{"formula": "Ru4GeSi3", "sg": "P4/mmm", "case": "In substituting for Ge, 1 in 4", "xc": "LDA", "density of states within about 0.4 eV of the Fermi energy [states/eV per atom]": 0.235}
{"formula": "(010) PtSn4-type IrSn4 surface", "case": "thickness t = 17.2 Å", "xc": "vdW-DF-cx", "remark": "doubtful: it includes the strain energy of another functional's geometry", "surface formation energy [J/m2]": 0.86}
{"formula": "Cr1 Hf1 Si1", "sg": "Pnma", "case": "Ta-on-Hf substitution, 1/8 substitution", "xc": "r2SCAN+rVV10", "density of states within about 0.4 eV of the Fermi energy [states/eV per atom]": 0.608}
{"formula": "(11-20) Ga1 Sr1 Zn1 surface", "sg": "P6_3/mmc", "case": "thickness t = 9.1 Å", "xc": "r2SCAN", "surface formation energy [J/m2]": 0.94}